Simulation summary

Within LAK on r²SCAN geometries, a Zn atom (bonded to 3 O at 1.80 to 2.04 Å) in low-density non-crystalline InGaZnO4 (mass density 5.24 g/cm³) (quenched structure 6, no defects) (remark: such values missed their lab check; a learned potential made the glass; the sign means little, as η is near 1) is found to have a ⁶⁷Zn NQCC (C_Q) of -48.4 MHz.